First-principles data

According to PBEsol+DMFT, YMnNi4 in F-43m has a largest long-lived d-shell local moment in the paramagnetic state of 3.859 μ_B and a largest instantaneous d-shell magnetic moment of 3.954 μ_B.
At the rVV10 level, trigonal TiMoReTe₆ in P3m1 shows a volume per atom of 27.2 Å³/atom.
At the r2SCAN+D3(BJ) level, monoclinic C₂₆H₁₂Br₄FeO₂S₁₂ in C2/c (-2% biaxial strain in the (001) plane) shows a distance from H to its farthest first-shell neighbor of 1.083 angstrom.
According to optB88-vdW, trigonal HfZr₃Sn₂As₂ in P3m1 has a density of states N(E) averaged over approximately EF ± 0.2 eV of 0.697 states/eV per atom.